- Ta2Cu2Si2AsP (P4mm): LAK electronic density of states near the Fermi level (within about 0.2 eV) 0.356 states/eV per atom
- Ti3MoRh2 (P4/mmm), on the lattice of Ti3MoCu2: r²SCAN electronic density of states near the Fermi level (within about 0.2 eV) 0.650 states/eV per atom, directionally averaged bare plasma frequency 4.322 eV, bare in-plane plasma frequency ωp,ab 4.649 eV, c-axis Drude plasma frequency 3.578 eV, product of resistivity and electron mean free path, averaged over directions 11.47 10⁻¹⁶ Ω m², in-plane ρ0 × λ (⊥ c) 9.601 10⁻¹⁶ Ω m²
- B2 RhIn, +1.6% biaxial strain in the (110) plane, other dimensions held: r²SCAN electronic density of states near the Fermi level (within about 0.2 eV) 0.593 states/eV per atom, average vF 4.112 10⁵ m/s, strain energy Es 9.500 meV atom⁻¹, avg. in-plane stress (+ = tension) 5.483 GPa
- Lu2AsBi (R-3m), +2.4% biaxial strain in the (0001) plane: PBEsol+D3 electronic density of states near the Fermi level (within about 0.2 eV) 0.165 states/eV per atom, average vF 6.837 10⁵ m/s
- MnSi2 (P6422): LDA+SOC electronic density of states near the Fermi level (within about 0.2 eV) 0.591 states/eV per atom, maximum site-projected spin moment 0.973 μ_B, magnitude of the largest atomic orbital magnetic moment 0.003 μ_B
- LiNi7 (Fm-3m), on the lattice of PtNi7: r²SCAN electronic density of states near the Fermi level (within about 0.2 eV) 0.941 states/eV per atom, spin polarisation near the Fermi level -72.56 %, maximum site-projected spin moment 0.778 μ_B
- MgCu2Zn (Cmmm), on the lattice of MgPd2Zn: GGA-PBEsol electronic density of states near the Fermi level (within about 0.2 eV) 0.294 states/eV per atom, average vF 10.77 10⁵ m/s, directionally averaged bare plasma frequency 8.616 eV, product of resistivity and electron mean free path, averaged over directions 8.124 10⁻¹⁶ Ω m²
- Ti2InN (R-3m): HSE06 electronic density of states near the Fermi level (within about 0.2 eV) 0.366 states/eV per atom, average vF 3.410 10⁵ m/s